Calculated properties

With r²SCAN+rVV10, we obtain for La4IrTeSe2 (P2/m) a plasma energy of 2.31 eV, an rms Fermi velocity ⟨v_F²⟩^(1/2) of 3.19 ×10⁵ m/s, a ρ_0λ product of 31.7 ×10⁻¹⁶ Ω m², an ω_p,min of 1.72 eV, a largest principal plasma frequency of 2.85 eV and a ρ_0λ along the best axis of 21.9 ×10⁻¹⁶ Ω m².
With DFT (r2SCAN), we obtain for La2PdPtZn (P21/m) a plasma energy of 3.16 eV, an rms Fermi velocity ⟨v_F²⟩^(1/2) of 3.86 ×10⁵ m/s, a ρ_0λ product of 20.6 ×10⁻¹⁶ Ω m², an ω_p,min of 2.45 eV, a largest principal plasma frequency of 3.75 eV and a ρ_0λ along the best axis of 15.1 ×10⁻¹⁶ Ω m².
Calculations on SrInAl (Pnma) with DFT (r2SCAN) yield a plasma energy of 2.56 eV, an rms Fermi velocity ⟨v_F²⟩^(1/2) of 5.68 ×10⁵ m/s, a ρ_0λ product of 46.0 ×10⁻¹⁶ Ω m², an ω_p,min of 2.07 eV, a largest principal plasma frequency of 3.16 eV and a ρ_0λ along the best axis of 32.9 ×10⁻¹⁶ Ω m².
With r²SCAN+rVV10, we obtain for Ba3Ce2PaP6 (C2/m) a plasma energy of 0.19 eV, an rms Fermi velocity ⟨v_F²⟩^(1/2) of 0.17 ×10⁵ m/s, a ρ_0λ product of 251 ×10⁻¹⁶ Ω m², an ω_p,min of 0.13 eV, a largest principal plasma frequency of 0.21 eV and a ρ_0λ along the best axis of 201 ×10⁻¹⁶ Ω m².
Calculations on Zr4Ir3Pd (Pm) with DFT (r2SCAN) yield a plasma energy of 3.17 eV, an rms Fermi velocity ⟨v_F²⟩^(1/2) of 3.07 ×10⁵ m/s, a ρ_0λ product of 16.5 ×10⁻¹⁶ Ω m², an ω_p,min of 2.75 eV, a largest principal plasma frequency of 3.54 eV and a ρ_0λ along the best axis of 13.4 ×10⁻¹⁶ Ω m².
Calculations on LaNbGe (I4/mmm) with DFT (r2SCAN) yield a plasma energy of 2.87 eV, an rms Fermi velocity ⟨v_F²⟩^(1/2) of 3.50 ×10⁵ m/s, a ρ_0λ product of 23.2 ×10⁻¹⁶ Ω m², an ω_p,min of 1.44 eV, a largest principal plasma frequency of 3.37 eV and a ρ_0λ along the best axis of 17.6 ×10⁻¹⁶ Ω m².
With DFT (r2SCAN), we obtain for La2NiGe (Pnma) a plasma energy of 1.60 eV, an rms Fermi velocity ⟨v_F²⟩^(1/2) of 2.09 ×10⁵ m/s, a ρ_0λ product of 43.2 ×10⁻¹⁶ Ω m², an ω_p,min of 1.43 eV, a largest principal plasma frequency of 1.75 eV and a ρ_0λ along the best axis of 38.3 ×10⁻¹⁶ Ω m².
Calculations on Ni2GeSi (Pmn21) with DFT (r2SCAN) yield a plasma energy of 5.27 eV, an rms Fermi velocity ⟨v_F²⟩^(1/2) of 7.13 ×10⁵ m/s, a ρ_0λ product of 13.1 ×10⁻¹⁶ Ω m², an ω_p,min of 4.94 eV, a largest principal plasma frequency of 5.43 eV and a ρ_0λ along the best axis of 11.4 ×10⁻¹⁶ Ω m².